Computed values

With r²SCAN+rVV10, we obtain for eta-Ti3N2 (partner: GaN(10-10), face: (0 0 1)) a work of adhesion to GaN(10−10) by r2SCAN+rVV10 of 3.85 J/m².